Calculated properties

1. Mg₂SiO₄ in No. 164, Li substitutional on Mg, Wyckoff position 3f (0.5, 0, 0.5): r2SCAN with HSE06 band edges (remark: further charges may be stable) transition level above valence band (0/-1) 1.88 eV, transition level below conduction band (0/-1) 4.79 eV
2. BaTa₂O₆ in No. 162, W substitutional on Ta: DD-RSH-CAM transition level above valence band (+1/0) 4.44 eV, transition level below conduction band (+1/0) 3.19 eV, transition level above valence band (0/-1) 5.81 eV, transition level below conduction band (0/-1) 1.82 eV, transition level above valence band (-1/-2) 6.20 eV, transition level below conduction band (-1/-2) 1.43 eV
3. Ca₂Al₂Hf₂O₉ in No. 60, Al-on-Hf antisite defect: r2SCAN with HSE06 band edges transition level above valence band (0/-1) 1.74 eV, transition level below conduction band (0/-1) 5.10 eV
4. Tb3CuSnS7 in P63, Sn vacancy: r2SCAN with HSE06 band edges (remark: 4f levels left out) transition level above valence band (0/-2) 1.27 eV, transition level below conduction band (0/-2) 1.29 eV, transition level above valence band (-2/-4) 1.75 eV, transition level below conduction band (-2/-4) 0.82 eV
5. CuInSiS4 in I-4, Ni on Cu's site: r2SCAN with HSE06 band edges transition level above valence band (+1/0) 1.07 eV, transition level below conduction band (+1/0) 1.65 eV, transition level above valence band (0/-1) 2.32 eV, transition level below conduction band (0/-1) 0.40 eV
6. Zr₃SiO₈ in No. 121, N substitutional on O, site multiplicity 8, Wyckoff letter i, coordinates 0.2, 0.2, 0.42: r2SCAN with HSE06 band edges transition level above valence band (+3/+2) 1.37 eV, transition level below conduction band (+3/+2) 4.28 eV, transition level above valence band (0/-1) 1.89 eV, transition level below conduction band (0/-1) 3.76 eV
7. MgSeO₃ in No. 62, Mg self-interstitial: HSE06 (remark: further charges may be stable) transition level above valence band (+2/0) 2.86 eV, transition level below conduction band (+2/0) 2.76 eV
8. Bi₃B₅O₁₂ in No. 62, Ce substitutional on Bi, 8d: 0.01, 0.51, 0.6: HSE06 transition level above valence band (+1/0) 1.53 eV, transition level below conduction band (+1/0) 3.16 eV, transition level above valence band (0/-1) 4.33 eV, transition level below conduction band (0/-1) 0.37 eV
9. monoclinic HfO₂, Gd substitutional on Hf: HSE06 (remark: 4f levels left out) transition level above valence band (+1/-1) 0.75 eV, transition level below conduction band (+1/-1) 4.97 eV
10. CuGaTeS in Cc, Mg on Cu's site: r2SCAN with HSE06 band edges (remark: further charges may be stable) transition level above valence band (+1/-1) 1.59 eV, transition level below conduction band (+1/-1) 0.03 eV
11. Rb₄Mg₃H₁₀ in No. 64, Cu substitutional on Mg, Wyckoff site 8f, x = 0, y = 0.12, z = 0.84: HSE06 (remark: further charges may be stable) transition level above valence band (+3/+1) 0.67 eV, transition level below conduction band (+3/+1) 3.80 eV, transition level above valence band (+1/-1) 2.44 eV, transition level below conduction band (+1/-1) 2.03 eV
12. Ag2ZnIn2S5 in Cm, Al on Zn's site: DD-RSH-CAM transition level above valence band (+1/0) 1.68 eV, transition level below conduction band (+1/0) 0.02 eV
13. AcCl3 in P63/m, interstitial Ac: DD-RSH-CAM (remark: further charges may be stable) transition level above valence band (+3/+1) 6.21 eV, transition level below conduction band (+3/+1) 1.75 eV, transition level above valence band (+1/0) 7.09 eV, transition level below conduction band (+1/0) 0.86 eV, transition level above valence band (0/-1) 7.43 eV, transition level below conduction band (0/-1) 0.52 eV
14. MgSnSb₂ in No. 122, Sn vacancy defect: r2SCAN+rVV10 with HSE06 band edges (remark: further charges may be stable) transition level above valence band (0/-2) 0.94 eV, transition level below conduction band (0/-2) 0.09 eV
15. grossite (CaAl₄O₇), Si substitutional on Al, Wyckoff site 8f, x = 0.16, y = 0.09, z = 0.8: DD-RSH-CAM transition level above valence band (+1/-1) 7.61 eV, transition level below conduction band (+1/-1) 0.68 eV
16. SrSc₂S₄ in No. 62, Sr vacancy defect: r2SCAN with HSE06 band edges transition level above valence band (+2/0) 0.18 eV, transition level below conduction band (+2/0) 2.15 eV, transition level above valence band (0/-2) 0.51 eV, transition level below conduction band (0/-2) 1.82 eV
17. KAgHfTe₂Se in No. 11, Ba substitutional on K: r2SCAN+rVV10 with HSE06 band edges transition level above valence band (+1/0) 0.59 eV, transition level below conduction band (+1/0) 0.03 eV
18. Sc₂SeS₂ in No. 71, F substitutional on S: r2SCAN with HSE06 band edges transition level above valence band (+1/0) 2.11 eV, transition level below conduction band (+1/0) 0.02 eV
19. ordered Mg₀.₂₅Zn₀.₇₅S in No. 121, F substitutional on S: r2SCAN with HSE06 band edges (remark: further charges may be stable) transition level above valence band (+1/-1) 2.74 eV, transition level below conduction band (+1/-1) 0.88 eV
20. Cu₂Ga₂SeS₃ in No. 5, Mg substitutional on Ga: r2SCAN with HSE06 band edges transition level above valence band (0/-1) 0.07 eV, transition level below conduction band (0/-1) 1.86 eV
21. BaGaAlTe4 in P4/nbm, N on Te's site: DD-RSH-CAM (remark: further charges may be stable) transition level above valence band (0/-1) 0.70 eV, transition level below conduction band (0/-1) 1.30 eV
22. Cd₃Te₂Se in No. 9, Se vacancy defect: DD-RSH-CAM transition level above valence band (+2/0) 1.07 eV, transition level below conduction band (+2/0) 0.80 eV
23. zinc blende Si₀.₅Ge₀.₅, Ge vacancy defect next to a B substitutional on Ge, atomically ordered alloy: HSE06 (remark: B_Ge–v_Ge(-1) can rearrange into a lower defect; B_Ge–v_Ge(-2) can rearrange into a lower defect) transition level above valence band (-1/-2) 0.67 eV, transition level below conduction band (-1/-2) 0.42 eV
24. Na₁₄Mg₂Te₉ in No. 147, H interstitial defect: r2SCAN+rVV10 with HSE06 band edges transition level above valence band (+1/-1) 1.68 eV, transition level below conduction band (+1/-1) 1.35 eV